Computed values

Q: What does r2SCAN meta-GGA give for the (Cd$_{\mathrm{Ga}}$ + V$_{\mathrm{P}}$) complex in zinc-blende GaP (charge 0, atom: Ga with 3 P at 2.36 to 2.37 Å and 1 Cd at 3.12 Å, 2.3 Å from the defect)?
A: The ground-state Bader charge of Ga is 0.61 e and the shift in the QTAIM atomic charge of Ga from its value in the defect-free crystal is -0.19 e.

Task: estimate the B3LYP-D4/C-PCM result for the earliest intermediate in H$_3$O⁺-mediated aqueous hydrolysis of the Si-N linkage of the silicon nitride cluster model Si(OH)$_3$-NHSi(NH$_2$)$_3$ (3 further explicit waters, etchant at 1 mol/L, associative path; at this point: adduct).
Answer: r(Si–N_leaving) 2.000 Å